{"formula": "ThOTe", "sg": "#129", "case": "temperature: 600, bands: hse06", "xc": "Boltzmann transport at a constant relaxation time (r²SCAN's bands fitted to HSE06's, with spin-orbit coupling)", "thermopower of the undoped material at 600 K [uV/K]": 27}
{"formula": "Ba2ZnSb2", "sg": "Ibam", "case": "temperature: 600, bands: hse06", "xc": "Boltzmann transport at a constant relaxation time (r²SCAN's bands fitted to HSE06's, with spin-orbit coupling)", "thermopower of the undoped material at 600 K [uV/K]": 128}
{"formula": "RhLaSe3", "sg": "#62", "case": "temperature: 600, bands: hse06", "xc": "Boltzmann transport at a constant relaxation time (r²SCAN's bands fitted to HSE06's, with spin-orbit coupling)", "thermopower of the undoped material at 600 K [uV/K]": 10}